First-principles data

formula  system  method  remark  result
unsupported 8-cation-layer (101) slab cleaved from ferroelectric o-HfO2 (Pca21)  polar axis ∥ c, 1×2 cell (73 Å²), OH⁻ adsorption on the (+) face and H⁺ adsorption on the (−) face, 1 each per cell  r2SCAN+rVV10  not checked against measurements  energy of the crystal that it was cut from relative to the bulk monoclinic (P21/c) phase 44.8 meV per cation
B-doped zinc-blende AlN (2.08% of cations replaced)  fully relaxed, single Al47BN48 SQS  LDA  not checked against measurements  lattice constant a 4.327 Å
a-Al2O3 functionalized with OH at 7.2 groups/nm²  C atom (in C12H33HfN4; bonded to 3 H and N; one of 4 alike) of reacted Hf(NEtMe)4 (turned into C12H33HfN4 (with H from the slab, on O)), θ = 0.45 nm⁻²  HSE06 ΔSCF on r2SCAN+rVV10 geometries  not checked against measurements; one small patch, and a learned potential made the glass; the surface is metastable, as it has a lower form; other products may be lower  core-level C 1s binding-energy shift (relative to C bonded to 3 H and N in gaseous Hf(NEtMe)4) -0.13 eV
metathesis reaction TaF5 + SiH(CH3)3 → TaHF4 + SiF(CH3)3 in the gas phase  -  ωB97X-D3(BJ)  -  Ta-F distance (reacting bond in the first reactant) 1.85 Å; Ta-F Mayer bond order (reacting bond in the first reactant) 1.07; Hirshfeld charge on the Ta in the first reactant 1.04 e; Si-H distance (reacting bond in the second reactant) 1.49 Å; Si-H Mayer bond order (reacting bond in the second reactant) 0.94; Hirshfeld charge on the Si in the second reactant 0.36 e